Relaxed structures from a DFT study of interstitial C near the interface of amorphous Al2O3 on amorphous InGa3Zn2O8

They can include metastable forms and reference structures, such as a clean host or a free molecule. Learned potentials proposed many of the starting structures, and made any amorphous part.

A periodic cell (Al52CGa30In10O158Zn20, charge +2), relaxed in r2SCAN:
271
Lattice="11 0 0 0 11 0 0 0 25.3497" pbc="T T T"
O 7.788 9.383 0.277
O 0.221 9.877 0.278
In 2.517 3.83 0.422
Zn 7.098 0.167 0.611
Zn 3.618 0.669 0.65
C 9.475 6.579 0.741
O 5.636 7.136 0.734
Ga 5.558 5.187 0.908
O 8.296 6.369 0.929
Ga 3.541 7.341 0.944
O 5.791 3.145 1.117
O 3.71 5.437 1.139
O 1.603 7.765 1.118
Ga 9.485 9.281 1.11
O 9.003 3.708 1.543
In 0.424 6.124 1.556
O 0.218 1.014 1.708
O 3.016 2.242 1.677
Zn 10.771 2.924 1.707
O 3.252 10.099 1.673
Zn 1.383 10.207 1.883
O 6.066 0.357 2.24
O 8.854 10.742 2.177
O 0.97 4.289 2.426
O 9.896 8.086 2.534
Ga 5.983 2.129 2.607
O 4.028 7.831 2.713
O 6.1 5.404 2.766
Zn 8.046 4.358 3.103
Ga 5.724 7.234 3.22
O 7.262 8.155 3.184
Ga 10.193 0.435 3.261
Ga 3.861 9.839 3.384
Ga 2.851 2.049 3.475
In 7.212 10.174 3.572
O 7.384 2.59 3.694
O 1.025 6.695 3.715
O 0.478 10.051 3.653
O 4.656 2.604 3.871
Zn 4.804 4.62 3.938
Zn 8.66 7.187 3.997
Ga 0.051 8.262 3.956
O 2.946 0.362 4.08
Ga 1.362 4.717 4.173
Zn 2.918 7.103 4.242
O 10.085 1.979 4.262
O 5.362 9.804 4.441
O 8.585 5.417 4.566
O 1.844 2.9 4.716
O 3.141 5.215 4.703
O 8.736 10.832 4.889
O 2.892 8.901 4.952
Ga 8.327 1.735 5.062
O 5.119 7.202 5.06
Zn 1.729 10.504 5.21
O 9.976 8.01 5.45
Ga 5.393 2.482 5.612
O 5.901 4.254 5.648
O 6.633 1.171 5.883
Zn 10.711 2.912 5.905
O 0.546 4.712 5.861
Ga 4.551 8.838 5.934
Zn 4.78 5.891 6.379
O 8.748 2.89 6.495
In 7.757 4.949 6.481
Zn 10.752 6.342 6.633
In 2.417 3.833 6.682
In 9.223 9.689 6.669
O 0.565 10.277 6.666
O 4.022 2.421 6.813
O 4.495 10.463 6.947
O 7.162 9.262 7.137
Ga 6.281 10.858 7.183
O 1.409 7.063 7.377
O 0.928 2.439 7.503
O 9.241 5.798 7.586
O 6.274 6.115 7.623
O 4.213 8.08 7.745
O 3.676 5.103 7.764
Ga 0.908 8.729 7.769
Zn 1.457 0.555 7.878
O 9.037 0.293 8.103
O 10.145 8.743 8.372
Ga 4.503 1.925 8.515
In 8.087 2.18 8.466
O 6.186 1.142 8.581
Zn 2.931 6.734 8.711
Ga 3.875 9.834 8.662
O 7.145 4.034 8.792
In 6.212 7.896 8.752
Ga 5.437 4.877 8.91
O 2.026 9.62 8.863
O 3.2 0.758 8.955
Ga 0.381 2.756 9.295
Zn 8.84 5.109 9.329
O 9.639 3.22 9.543
O 5.482 9.706 9.625
O 4.582 3.316 9.703
O 0.302 0.9 9.789
O 1.671 3.978 9.791
Ga 9.635 10.966 9.845
O 4.86 6.334 9.948
Ga 9.522 7.898 9.866
O 7.792 7.339 9.957
Zn 1.985 0.105 10.445
O 10.068 6.248 10.441
Zn 6.319 0.208 10.543
O 8.202 1.002 10.554
O 2.095 6.991 10.563
Ga 3.126 3.364 10.833
O 9.844 9.462 10.946
In 0.808 5.437 11.162
O 3.043 9.802 11.316
O 2.483 1.796 11.561
In 9.14 2.574 11.683
Zn 7.894 6.331 11.731
Ga 4.479 6.377 11.765
O 0.001 3.54 11.941
Ga 2.222 8.304 11.893
O 5.333 1.012 12.02
O 3.526 4.712 12.034
O 8.198 4.449 12.104
O 6.117 6.892 12.401
Zn 3.732 0.118 12.572
O 10.31 1.086 12.815
Ga 1.1 1.552 12.822
Ga 9.88 9.097 12.815
O 8.52 7.847 12.946
O 3.509 7.465 12.965
O 0.655 8.329 12.983
O 0.653 5.639 13.271
Ga 6.179 1.858 13.381
O 1.986 0.054 13.491
Ga 6.756 8.237 13.532
O 8.027 2.107 13.605
O 5.98 3.671 13.63
Al 0.062 4.054 13.667
Zn 4.103 4.138 13.759
Al 7.813 4.089 13.805
O 6.551 10.03 13.753
O 1.282 2.856 14.071
Al 0.722 7.054 14.262
O 9.718 10.022 14.399
Ga 9.445 0.937 14.579
O 9.548 4.029 14.566
O 7.503 5.594 14.774
Al 3.757 7.492 14.818
O 4.217 5.695 15.007
O 5.511 1.351 15.086
O 5.785 7.603 15.077
O 3.382 9.299 15.069
Al 2.009 10.459 15.136
O 2.103 6.785 15.262
O 10.343 7.272 15.297
Al 6.478 10.835 15.293
O 3.296 3.421 15.49
Al 5.888 5.773 15.613
Al 8.791 6.476 15.71
Al 1.452 2.501 15.842
O 8.075 0.351 15.896
O 10.549 1.896 15.883
Al 2.56 5.118 15.871
Al 9.959 8.984 15.898
O 2.292 0.947 16.025
O 0.679 9.639 16.032
Al 4.801 2.683 16.147
O 0.852 4.27 16.128
O 8.287 8.204 16.066
Al 9.877 3.574 16.384
O 5.851 4.103 16.462
O 5.761 9.8 16.503
Al 6.612 8.204 16.711
Al 4.091 9.364 16.717
O 8.162 2.854 16.92
O 9.046 5.178 16.918
O 4.097 7.647 16.98
O 6.737 6.354 17.165
Al 7.385 4.396 17.335
Al 8.042 1.199 17.46
O 4.359 1.911 17.631
O 2.693 5.302 17.611
O 2.917 10.179 17.624
O 1.598 2.511 17.803
Al 1.165 9.597 17.772
Al 2.727 1.001 17.902
Al 2.939 6.977 18.124
O 10.262 9.089 18.137
O 10.36 3.454 18.247
Al 1.244 4.334 18.226
O 6.609 0.602 18.323
O 1.47 7.938 18.252
O 6.926 8.523 18.439
O 9.425 0.803 18.493
O 0.952 0.182 18.605
Al 10.99 1.793 18.566
O 0.193 5.716 18.637
Al 7.331 6.826 18.904
Al 9.547 5.04 19
Al 10.827 7.422 18.994
O 7.597 4.723 19.071
O 9.064 6.841 19.125
Al 5.181 1.511 19.168
Al 6.451 10.04 19.342
Al 9.531 10.231 19.345
O 4.793 9.332 19.603
O 3.462 0.897 19.655
O 3.566 6.79 19.743
O 1.964 4.221 20.008
O 6.015 2.86 20.088
O 6.047 6.41 20.058
O 8.024 10.045 20.218
O 0.52 1.871 20.292
Al 6.199 4.658 20.435
Al 1.054 0.124 20.483
O 5.755 0.406 20.616
Al 4.97 7.801 20.567
O 2.168 9.71 20.612
Al 3.028 5.459 20.741
O 0.249 7.478 20.732
Al 3.851 10.429 20.662
O 9.819 4.735 20.786
O 10.504 10.301 20.789
Al 1.407 3.034 21.205
O 4.451 4.561 21.334
Al 6.58 1.768 21.422
Al 1.824 8.108 21.541
Al 0.191 5.796 21.606
O 6.296 8.53 21.592
O 8.284 2.188 21.919
O 1.959 6.246 21.889
O 3.695 8.203 21.854
Al 7.679 9.481 21.855
Al 8.827 3.946 22.011
O 7.23 4.767 21.954
O 2.775 2.389 22.192
O 1.087 0.337 22.297
O 0.611 4.015 22.395
O 3.979 10.886 22.512
Al 4.185 3.361 22.605
Al 10.717 10.129 22.589
O 9.185 9.029 22.706
O 5.682 2.405 22.821
O 7.171 10.987 22.86
Al 2.548 0.811 23.036
O 10.269 6.112 23.082
O 0.884 8.78 23.135
Al 6.618 5.715 23.323
Al 8.469 1.175 23.404
O 5.033 6.296 23.435
Al 4.365 7.873 23.414
Al 9.325 7.466 23.506
Al 5.454 10.685 23.481
O 10.003 0.43 23.845
O 9.276 3.836 23.776
O 7.62 7.083 23.823
Al 0.044 4.213 24.026
O 5.54 9.056 24.134
O 4.057 3.381 24.383
O 3.105 8.121 24.622
O 2.1 0.626 24.716
Al 5.679 2.551 24.701
O 6.668 4.546 24.732
O 7.611 1.874 24.834
Al 1.372 8.57 24.843
O 5.265 0.758 24.907
O 0.356 2.694 25.059
O 1.092 5.174 25.078
Al 6.732 8.082 25.06
Al 0.342 0.86 25.152
Ga 8.23 3.631 25.286
O 9.829 7.659 25.253

A periodic cell (Al52CGa30In10O158Zn20, charge +2), relaxed in r2SCAN:
271
Lattice="11 0 0 0 11 0 0 0 25.3497" pbc="T T T"
O 7.838 9.283 0.245
In 2.409 3.879 0.326
O 0.316 9.963 0.297
Zn 7.313 0.122 0.694
Zn 3.572 0.719 0.685
O 5.614 7.096 0.717
Ga 5.731 5.218 0.936
Ga 3.499 7.279 1.013
Ga 9.572 9.12 1.011
O 5.834 3.178 1.105
O 9.139 3.91 1.29
O 3.75 5.327 1.262
O 8.028 5.815 1.338
O 1.586 7.791 1.272
C 9.111 5.264 1.486
In 0.126 6.294 1.548
O 0.093 1.153 1.626
O 2.962 2.347 1.691
Zn 10.951 3.025 1.68
O 3.331 10.162 1.75
Zn 1.488 9.777 1.845
O 6.15 0.356 2.235
O 8.894 10.594 2.152
O 0.941 4.461 2.428
O 9.903 7.949 2.505
Ga 5.998 2.123 2.585
O 3.974 7.801 2.761
O 5.87 5.434 2.899
Ga 10.232 0.445 3.128
Zn 4.081 4.632 3.148
O 7.222 8.091 3.218
Ga 5.635 7.267 3.392
Ga 2.795 2.07 3.483
Ga 3.865 9.907 3.469
O 7.458 2.6 3.591
O 0.487 10.038 3.573
In 7.228 10.12 3.583
O 4.631 2.717 3.78
Zn 7.247 4.484 3.906
O 0.962 6.758 3.864
Zn 8.625 7.148 4.041
Ga 10.97 8.298 3.997
O 2.977 0.434 4.176
Ga 1.236 4.81 4.202
O 10.092 1.893 4.261
Zn 2.84 7.157 4.353
O 5.378 9.772 4.478
O 1.764 2.945 4.691
O 3.074 5.226 4.667
O 8.583 5.456 4.795
O 8.666 10.817 4.925
Ga 8.326 1.723 5.035
O 2.877 8.973 4.989
O 5.027 7.241 5.17
Zn 1.665 10.55 5.18
Ga 5.353 2.585 5.525
O 9.897 8.046 5.475
O 6.104 4.248 5.644
O 6.565 1.227 5.772
Zn 10.726 2.858 5.88
O 0.486 4.713 5.913
Ga 4.503 8.86 6.02
Zn 4.856 5.713 6.243
O 8.77 2.856 6.497
O 0.517 10.3 6.637
In 2.385 3.869 6.666
In 7.843 4.976 6.749
Zn 10.744 6.376 6.664
In 9.19 9.718 6.698
O 4.025 2.498 6.768
O 4.462 10.515 6.966
Ga 6.25 10.925 7.086
O 7.12 9.319 7.152
O 1.43 7.117 7.33
O 0.94 2.436 7.506
O 6.243 6.155 7.628
O 3.687 5.134 7.706
O 9.341 5.861 7.797
O 4.185 8.158 7.83
Ga 0.906 8.769 7.751
Zn 1.462 0.561 7.868
O 9.066 0.307 8.131
O 10.153 8.756 8.377
O 6.197 1.181 8.518
Ga 4.519 1.972 8.465
In 8.104 2.179 8.472
Zn 2.949 6.762 8.673
Ga 3.877 9.906 8.715
O 7.175 4.071 8.792
In 6.197 7.947 8.769
O 2.001 9.727 8.815
Ga 5.429 4.926 8.902
O 3.223 0.828 8.974
Ga 0.396 2.77 9.295
Zn 8.884 5.088 9.505
O 9.65 3.219 9.562
O 4.598 3.357 9.671
O 5.478 9.747 9.676
O 0.298 0.935 9.826
O 1.679 4.004 9.785
Ga 9.52 7.901 9.855
Ga 9.646 10.978 9.87
O 4.849 6.361 9.954
O 7.779 7.391 9.974
Zn 1.982 0.157 10.448
Zn 6.337 0.237 10.539
O 2.071 7.03 10.526
O 8.202 1.022 10.56
O 10.047 6.304 10.588
Ga 3.146 3.385 10.814
O 9.853 9.472 10.953
In 0.832 5.462 11.174
O 3.037 9.824 11.279
O 2.504 1.829 11.567
In 9.164 2.572 11.699
Ga 4.5 6.393 11.769
Zn 7.925 6.372 11.754
O 0.017 3.561 11.945
Ga 2.223 8.323 11.87
O 5.341 1.044 12.011
O 3.537 4.73 12.024
O 8.208 4.459 12.081
O 6.134 6.909 12.409
Zn 3.748 0.131 12.545
O 10.331 1.096 12.82
Ga 1.12 1.57 12.823
Ga 9.897 9.107 12.816
O 3.514 7.488 12.945
O 8.531 7.869 12.973
O 0.673 8.345 12.986
O 0.691 5.649 13.285
Ga 6.192 1.876 13.376
O 2.008 0.065 13.478
Ga 6.767 8.265 13.533
O 8.041 2.122 13.604
O 5.995 3.691 13.617
Al 0.084 4.069 13.671
Zn 4.114 4.146 13.749
O 6.559 10.058 13.745
Al 7.828 4.107 13.79
O 1.299 2.866 14.075
Al 0.741 7.072 14.268
O 9.741 10.035 14.402
Ga 9.463 0.944 14.583
O 9.564 4.039 14.557
O 7.52 5.609 14.762
Al 3.772 7.506 14.798
O 4.234 5.712 14.99
O 5.53 1.373 15.083
O 5.796 7.623 15.07
O 3.396 9.308 15.058
Al 2.023 10.47 15.124
O 2.126 6.806 15.265
O 10.361 7.283 15.303
Al 6.493 10.857 15.289
O 3.316 3.437 15.486
Al 5.905 5.791 15.602
Al 8.803 6.492 15.707
Al 1.476 2.51 15.844
O 8.092 0.36 15.895
O 10.566 1.903 15.882
Al 2.584 5.136 15.868
Al 9.976 8.996 15.903
O 2.314 0.952 16.02
O 0.7 9.652 16.031
Al 4.818 2.699 16.144
O 0.878 4.281 16.131
O 8.301 8.221 16.058
Al 9.888 3.576 16.376
O 5.866 4.121 16.452
O 5.774 9.821 16.494
Al 6.625 8.224 16.704
Al 4.107 9.375 16.699
O 8.172 2.857 16.913
O 9.058 5.181 16.907
O 4.131 7.664 16.987
O 6.76 6.372 17.151
Al 7.398 4.402 17.323
Al 8.062 1.203 17.461
O 4.38 1.922 17.627
O 2.721 5.32 17.609
O 2.946 10.183 17.628
O 1.619 2.516 17.8
Al 1.189 9.605 17.77
Al 2.748 1.005 17.901
Al 2.969 6.995 18.128
O 10.277 9.095 18.133
O 10.372 3.451 18.232
Al 1.265 4.344 18.207
O 1.488 7.943 18.237
O 6.631 0.608 18.328
O 6.954 8.55 18.427
O 9.437 0.796 18.502
O 0.975 0.19 18.601
Al 0.006 1.794 18.562
O 0.204 5.719 18.61
Al 7.345 6.849 18.889
Al 9.559 5.042 18.973
Al 10.845 7.423 18.974
O 7.61 4.718 19.057
O 9.077 6.841 19.109
Al 5.199 1.516 19.164
Al 6.481 10.054 19.35
Al 9.536 10.221 19.358
O 3.493 0.893 19.648
O 4.854 9.322 19.677
O 3.574 6.821 19.758
O 1.975 4.235 19.99
O 6.053 6.414 20.022
O 6.01 2.877 20.089
O 0.529 1.874 20.29
O 8.036 10.016 20.252
Al 6.212 4.674 20.41
Al 1.071 0.122 20.483
O 5.782 0.422 20.622
Al 5.003 7.789 20.631
O 2.195 9.71 20.593
Al 3.033 5.474 20.726
O 0.269 7.467 20.708
Al 3.873 10.435 20.676
O 9.845 4.712 20.754
O 10.521 10.293 20.791
Al 1.421 3.045 21.189
O 4.464 4.594 21.323
Al 6.558 1.792 21.428
Al 1.843 8.117 21.535
Al 0.21 5.798 21.569
O 6.366 8.406 21.679
O 8.266 2.153 21.92
O 7.259 4.783 21.919
O 1.975 6.254 21.885
O 3.706 8.208 21.894
Al 7.712 9.418 21.89
Al 8.832 3.915 21.952
O 2.8 2.392 22.146
O 1.119 0.33 22.289
O 0.662 4.048 22.381
O 4.003 10.898 22.516
Al 4.178 3.391 22.578
Al 10.754 10.101 22.59
O 9.218 8.972 22.738
O 5.67 2.427 22.834
O 7.169 10.916 22.907
Al 2.571 0.831 23.027
O 10.285 6.057 23.069
O 0.926 8.77 23.085
Al 6.673 5.739 23.297
Al 8.489 1.091 23.376
O 5.097 6.33 23.438
Al 4.28 7.837 23.481
Al 5.441 10.693 23.544
Al 9.433 7.445 23.646
O 9.288 3.808 23.704
O 10.045 0.416 23.827
Al 0.015 4.366 23.968
O 7.726 6.994 24.019
O 5.444 9.053 24.195
O 3.995 3.445 24.354
O 6.627 4.468 24.628
O 2.139 0.739 24.709
Al 5.572 2.588 24.702
O 2.968 7.908 24.666
Al 1.131 8.359 24.835
O 5.221 0.814 24.925
O 7.7 1.763 24.862
O 0.449 2.803 25.008
Al 6.68 8.077 25.04
Ga 8.163 3.531 25.106
O 0.98 5.325 25.128
Al 0.385 0.879 25.156
O 10.32 7.749 25.159

A periodic cell (Al52CGa30In10O158Zn20, charge +2), relaxed in r2SCAN:
271
Lattice="11 0 0 0 11 0 0 0 25.3497" pbc="T T T"
O 7.864 9.262 0.233
In 2.449 3.903 0.328
O 0.31 9.962 0.306
Zn 7.353 0.113 0.685
Zn 3.588 0.741 0.669
O 5.637 7.115 0.73
Ga 5.785 5.229 0.987
Ga 3.572 7.313 1.001
Ga 9.591 9.07 1.009
O 5.798 3.203 1.126
O 3.781 5.358 1.236
C 8.643 4.639 1.288
O 1.647 7.836 1.271
O 7.803 5.525 1.54
O 0.064 1.18 1.646
In 0.294 6.281 1.592
O 2.959 2.338 1.689
O 3.357 10.175 1.73
Zn 0.071 3.059 1.75
Zn 1.51 9.813 1.838
O 9.758 4.609 1.912
O 6.207 0.369 2.232
O 8.926 10.512 2.171
O 1.235 4.478 2.422
O 9.925 7.785 2.462
Ga 6.007 2.133 2.585
O 3.983 7.829 2.779
O 5.776 5.452 2.989
Ga 10.222 0.428 3.142
Zn 4.01 4.63 3.123
O 7.23 8.078 3.229
Ga 5.629 7.282 3.447
Ga 2.804 2.058 3.486
Ga 3.861 9.884 3.457
O 7.478 2.636 3.571
O 0.466 9.992 3.552
In 7.228 10.109 3.592
O 4.63 2.702 3.788
O 0.983 6.737 3.849
Zn 7.19 4.511 3.949
Zn 8.621 7.071 3.995
Ga 10.954 8.257 3.982
O 2.94 0.406 4.148
Ga 1.291 4.795 4.237
O 10.101 1.892 4.261
Zn 2.856 7.153 4.381
O 5.372 9.772 4.475
O 1.781 2.931 4.71
O 3.107 5.228 4.727
O 8.56 5.438 4.848
O 8.671 10.829 4.918
Ga 8.322 1.742 5.024
O 2.868 8.968 5.005
O 5.022 7.258 5.216
Zn 1.64 10.528 5.167
Ga 5.332 2.574 5.536
O 9.887 8.028 5.457
O 6.092 4.226 5.692
O 6.561 1.223 5.755
Zn 10.72 2.854 5.891
O 0.488 4.706 5.92
Ga 4.49 8.873 6.04
Zn 4.841 5.696 6.249
O 8.769 2.848 6.504
O 0.5 10.292 6.63
In 2.38 3.856 6.708
Zn 10.73 6.365 6.674
In 9.19 9.712 6.687
O 4.011 2.48 6.786
In 7.833 4.974 6.786
O 4.465 10.522 6.978
O 7.12 9.319 7.146
Ga 6.255 10.927 7.079
O 1.426 7.109 7.323
O 0.932 2.424 7.52
O 6.23 6.152 7.644
O 3.681 5.128 7.733
Ga 0.902 8.761 7.743
O 9.347 5.85 7.828
Zn 1.454 0.55 7.87
O 4.173 8.167 7.853
O 9.066 0.296 8.133
O 10.148 8.738 8.364
O 6.203 1.178 8.513
Ga 4.523 1.963 8.48
In 8.107 2.171 8.475
Zn 2.945 6.763 8.681
Ga 3.874 9.91 8.733
O 7.173 4.066 8.811
In 6.19 7.946 8.776
O 1.989 9.735 8.803
Ga 5.422 4.922 8.917
O 3.226 0.823 8.992
Ga 0.394 2.759 9.312
Zn 8.879 5.071 9.533
O 9.647 3.206 9.571
O 4.6 3.348 9.685
O 5.481 9.748 9.685
O 0.292 0.927 9.838
O 1.68 3.995 9.788
Ga 9.517 7.887 9.843
Ga 9.642 10.967 9.872
O 4.847 6.359 9.968
O 7.774 7.393 9.98
Zn 1.975 0.153 10.455
Zn 6.344 0.228 10.55
O 2.059 7.028 10.524
O 8.201 1.011 10.567
O 10.04 6.3 10.605
Ga 3.145 3.378 10.823
O 9.857 9.459 10.946
In 0.83 5.457 11.176
O 3.036 9.816 11.271
O 2.502 1.821 11.575
In 9.164 2.562 11.705
Ga 4.504 6.386 11.781
Zn 7.927 6.371 11.758
O 0.016 3.557 11.944
Ga 2.222 8.316 11.871
O 5.34 1.036 12.016
O 3.534 4.725 12.031
O 8.207 4.453 12.08
O 6.136 6.902 12.42
Zn 3.75 0.117 12.546
O 10.333 1.091 12.825
Ga 1.123 1.556 12.833
Ga 9.899 9.098 12.81
O 3.514 7.485 12.949
O 8.531 7.865 12.977
O 0.674 8.336 12.987
O 0.696 5.641 13.287
Ga 6.192 1.869 13.38
O 2.011 0.049 13.482
Ga 6.769 8.261 13.539
O 8.041 2.114 13.606
O 5.997 3.684 13.618
Al 0.086 4.061 13.671
O 6.558 10.054 13.749
Zn 4.116 4.139 13.754
Al 7.829 4.102 13.791
O 1.301 2.859 14.077
Al 0.744 7.063 14.268
O 9.742 10.028 14.394
Ga 9.464 0.937 14.585
O 9.566 4.031 14.556
O 7.522 5.603 14.764
Al 3.774 7.501 14.804
O 4.238 5.707 14.993
O 5.533 1.368 15.088
O 5.8 7.618 15.076
O 3.398 9.302 15.065
Al 2.025 10.461 15.133
O 2.128 6.8 15.268
O 10.361 7.275 15.3
Al 6.494 10.851 15.294
O 3.318 3.431 15.488
Al 5.908 5.787 15.607
Al 8.803 6.486 15.71
Al 1.477 2.505 15.847
O 8.096 0.351 15.898
O 10.568 1.897 15.882
Al 2.586 5.13 15.87
Al 9.977 8.989 15.889
O 2.312 0.947 16.022
O 0.695 9.646 16.037
Al 4.82 2.694 16.148
O 0.881 4.275 16.132
O 8.305 8.217 16.06
Al 9.889 3.569 16.377
O 5.868 4.116 16.457
O 5.776 9.815 16.5
Al 6.629 8.22 16.709
Al 4.109 9.368 16.707
O 8.175 2.848 16.912
O 9.061 5.173 16.907
O 4.134 7.656 16.989
O 6.769 6.367 17.154
Al 7.403 4.394 17.327
Al 8.066 1.195 17.465
O 4.379 1.912 17.627
O 2.726 5.313 17.61
O 2.941 10.176 17.627
O 1.621 2.511 17.805
Al 1.184 9.598 17.779
Al 2.747 0.997 17.905
Al 2.973 6.988 18.132
O 10.374 3.445 18.232
Al 1.269 4.34 18.208
O 1.494 7.936 18.241
O 10.285 9.088 18.154
O 6.634 0.6 18.331
O 6.963 8.545 18.43
O 9.44 0.791 18.507
O 0.975 0.187 18.608
Al 0.007 1.79 18.568
O 0.208 5.716 18.604
Al 7.353 6.845 18.892
Al 9.568 5.035 18.974
Al 10.849 7.418 18.98
O 7.62 4.706 19.061
O 9.083 6.832 19.116
Al 5.196 1.504 19.163
Al 6.485 10.048 19.357
Al 9.54 10.217 19.368
O 3.495 0.88 19.648
O 4.857 9.316 19.671
O 3.582 6.814 19.759
O 1.976 4.238 19.994
O 6.057 6.408 20.017
O 6.005 2.869 20.081
O 0.527 1.872 20.297
O 8.04 10.012 20.26
Al 6.213 4.667 20.405
Al 1.071 0.119 20.491
O 5.78 0.41 20.623
Al 5.013 7.784 20.626
O 2.192 9.706 20.592
Al 3.04 5.473 20.733
O 0.275 7.457 20.715
Al 3.875 10.422 20.684
O 9.871 4.697 20.754
O 10.52 10.289 20.804
Al 1.425 3.043 21.19
O 4.471 4.59 21.327
Al 6.559 1.783 21.418
Al 1.848 8.117 21.535
Al 0.228 5.79 21.577
O 6.375 8.405 21.676
O 8.267 2.14 21.891
Al 8.83 3.898 21.921
O 7.268 4.78 21.904
O 1.99 6.262 21.892
O 3.715 8.225 21.881
Al 7.72 9.416 21.9
O 2.804 2.372 22.126
O 1.122 0.322 22.295
O 0.708 4.054 22.401
O 4.003 10.896 22.53
Al 4.179 3.367 22.561
Al 10.757 10.098 22.602
O 5.668 2.408 22.821
O 9.222 8.955 22.758
O 7.183 10.921 22.91
Al 2.569 0.83 23.035
O 10.301 6.041 23.079
O 0.932 8.767 23.092
Al 6.671 5.706 23.303
Al 8.5 1.106 23.369
O 5.125 6.37 23.433
Al 4.302 7.869 23.464
Al 5.454 10.729 23.553
O 9.312 3.765 23.651
Al 9.447 7.424 23.662
O 10.052 0.42 23.828
Al 0.013 4.372 23.968
O 7.747 6.945 24.055
O 5.465 9.079 24.193
O 3.98 3.437 24.33
O 6.588 4.401 24.575
O 2.119 0.768 24.716
Al 5.59 2.644 24.699
O 2.996 7.926 24.656
Al 1.161 8.367 24.838
O 5.24 0.852 24.93
O 7.738 1.765 24.869
Al 6.689 8.074 25.019
O 0.405 2.831 25.057
Ga 8.21 3.542 25.085
O 0.974 5.332 25.148
Al 0.364 0.901 25.17
O 10.355 7.704 25.177
